First-principles data

Formula	System	Theory	Remark	Result
W(110) (clean surface)	tetrakis(dimethylamido)hafnium adsorbed on a full inhibitor layer of CF3C2H4SH (bound by CF3C2H4SH → C3H4SF3* + ½ H2; 6.1 per nm²), less one molecule per cell,, lateral cell area 1.48 nm², under 10 Pa of gas	transition-state theory on optB88-vdW//r²SCAN+rVV10	not checked against measurements; the reference layer relaxed to a lower form; with estimated vibrations	base-10 logarithm of the equilibrium fractional coverage of the intact adsorbate at 250 °C, without reactions -8.1
amorphous SiO2 surface with an OH density of 4.1 nm⁻²	MoO2Cl2 adsorbed on a full inhibitor layer of (dimethylamino)dimethyl(3,3,3-trifluoropropyl)silane (bound by SiMe2(C2H4CF3)(NMe2) + H* → SiC5H10F3* + C2H7N; 2.1 per nm²), less one molecule per cell,, lateral cell area 1.45 nm², under 10 Pa of gas	transition-state theory on r²SCAN+rVV10	not checked against measurements; one patch of a glass that a learned potential made; the slab has a lower form; with estimated vibrations	base-10 logarithm of the equilibrium fractional coverage of the intact adsorbate at 400 °C, without reactions -8.9
Cu(111) (clean surface)	RuO4 adsorbed on a full inhibitor layer of thiophene (bound by thiophene → C4H3S* + ½ H2; 4.7 per nm²), lateral cell area 1.48 nm², under 10 Pa of gas	transition-state theory on optB88-vdW//r²SCAN+rVV10	not checked against measurements; it binds more strongly between the inhibitors; the adsorbed precursor is ionized, so this holds only at about one per cell; with estimated vibrations	base-10 logarithm of the equilibrium fractional coverage of the intact adsorbate at 250 °C, without reactions -3.1
amorphous HfO2 with 6.7 OH per nm²	tetrakis(dimethylamido)hafnium adsorbed on a full inhibitor layer of butyltrihydroxysilane (bound by Si(nBu)(OH)3 + OH* → SiC4H11O3* + H2O; 4.2 per nm²), less one molecule per cell,, 1.19 nm² cell, gas at 10 Pa	transition-state theory on optB88-vdW//r²SCAN+rVV10	not checked against measurements; one patch of a glass that a learned potential made; the reference layer relaxed to a lower form; with estimated vibrations	base-10 logarithm of the equilibrium fractional coverage of the intact adsorbate at 250 °C, without reactions -4.2
Mo(110), with half a layer of O in threefold hollows (2×1)	bis(ethylcyclopentadienyl)ruthenium adsorbed on a full inhibitor layer of (dimethylamino)trimethylsilane (bound by SiMe3(NMe2) → SiC3H9* + C2H6N*; 1.1 per nm²), less one molecule per cell,, 1.82 nm² cell, gas at 10 Pa	transition-state theory on rev-vdW-DF2//r²SCAN+rVV10	not checked against measurements; with estimated vibrations	base-10 logarithm of the equilibrium fractional coverage of the intact adsorbate at 250 °C, without reactions -5.8
θ-TaN(0001) (full NH layer at the lattice positions of the next N)	Mo(CO)6 adsorbed, lateral cell area 0.89 nm², under 10 Pa of gas	transition-state theory on optB88-vdW//r²SCAN+rVV10	not checked against measurements; its electronic state is in doubt	base-10 logarithm of the equilibrium fractional coverage of the intact adsorbate at 250 °C, without reactions -8.4
amorphous MoO3 with 4.1 OH per nm² (a model of molybdenum's native oxide)	bis(ethylcyclopentadienyl)ruthenium adsorbed on a full inhibitor layer of aniline (bound by aniline + OH* → C6H6N* + H2O; 2.7 per nm²), less one molecule per cell,, 1.46 nm² cell, gas at 10 Pa	transition-state theory on HSE06-D3(BJ)//r²SCAN+rVV10	not checked against measurements; one patch of a glass that a learned potential made; with estimated vibrations	base-10 logarithm of the equilibrium fractional coverage of the intact adsorbate at 250 °C, without reactions -4.7
clean TiN(100)	bis(ethylcyclopentadienyl)ruthenium adsorbed on a full inhibitor layer of p-toluidine (bound by toluidine → C7H8N* + ½ H2; 5.6 per nm²), lateral cell area 1.78 nm², under 10 Pa of gas	transition-state theory on r²SCAN+rVV10	not checked against measurements; with estimated vibrations	base-10 logarithm of the equilibrium fractional coverage of the intact adsorbate at 250 °C, without reactions -9.7
H/Si(100)-(2×1) at one H per dimer atom	bis(acetylacetonato)dicarbonylruthenium adsorbed, lateral cell area 2.36 nm², under 10 Pa of gas	transition-state theory on rev-vdW-DF2//r²SCAN+rVV10	not checked against measurements	base-10 logarithm of the equilibrium fractional coverage of the intact adsorbate at 250 °C, without reactions -10.3
Ru(0001) (clean surface)	bis(1-dimethylamino-2-propoxo)nickel adsorbed, lateral cell area 1.57 nm², under 10 Pa of gas	transition-state theory on r²SCAN+rVV10	the adsorbed molecule has a nearly broken bond	base-10 logarithm of the equilibrium fractional coverage of the intact adsorbate at 250 °C, without reactions 0.0
AlN(0001), with NH2 on three in four of the top Al atoms and NH3 on the rest, carrying the product of N-H* + Ru(EtCp)(dmpd) → N-Ru(EtCp)* + Hdmpd	H2 adsorbed, lateral cell area 1.00 nm², under 10 Pa of gas	transition-state theory on r²SCAN+rVV10	not checked against measurements; the polar slab has an unscreened field; the precursor's own reaction is doubtful	base-10 logarithm of the equilibrium fractional coverage of the intact adsorbate at 250 °C, without reactions -6.4
OH-covered wurtzite CoO(0001) (5.7 bridging OH/nm²) as a model for the native oxide on Co	bis(ethylcyclopentadienyl)ruthenium adsorbed on a full inhibitor layer of butylphosphonic acid (bound by BuPO3H2 → PC4H10O3* + H*; 2.8 per nm²), lateral cell area 1.40 nm², under 10 Pa of gas	transition-state theory on r²SCAN+rVV10	not checked against measurements; with estimated vibrations	base-10 logarithm of the equilibrium fractional coverage of the intact adsorbate at 250 °C, without reactions -5.7
amorphous Ta2O5 with 4.7 OH per nm², carrying the product of O-H* + Mo(PhEt)2 → O-Mo(PhEt)(PhEt·H)*	H2 adsorbed, 1.27 nm² cell, gas at 10 Pa	transition-state theory on optB88-vdW//r²SCAN+rVV10	not checked against measurements; includes a rearrangement of the surface; one patch of a glass that a learned potential made; the precursor's own reaction is doubtful; the slab has a lower form	base-10 logarithm of the equilibrium fractional coverage of the intact adsorbate at 250 °C, without reactions -6.3
Cu2O(100) with 5.6 bridging OH per nm² (a model of copper's native oxide), carrying the product of O-H* + Mo(NMe2)4 → O-Mo(NMe2)3* + HNMe2	H2 adsorbed, 1.43 nm² cell, gas at 10 Pa	transition-state theory on optB88-vdW//r²SCAN+rVV10	not checked against measurements	base-10 logarithm of the equilibrium fractional coverage of the intact adsorbate at 250 °C, without reactions -8.4
amorphous Si3N4 with 4.3 NH2 and 4.3 NH per nm²	H2O adsorbed on a full inhibitor layer of octylphosphonic acid (bound by OctPO3H2 + NH2* → PC8H18O3* + NH3; 4.3 per nm²), 1.16 nm² cell, gas at 10 Pa	transition-state theory on ωB97M-V//r²SCAN+rVV10	r2SCAN+rVV10 missed its lab check on layers' densities and losses; one patch of a glass that a learned potential made; the slab has a lower form	base-10 logarithm of the equilibrium fractional coverage of the intact adsorbate at 250 °C, without reactions -10.7